{"compound": "Ag5Au2Zn", "space_group": "Pbam", "method": "r²SCAN", "mean interband ε2 from 800 to 2500 nm": 20}
{"compound": "pharmacolite (CaHAsO4·2H2O)", "method": "r2SCAN+rVV10", "electron effective mass [electron masses]": 0.53}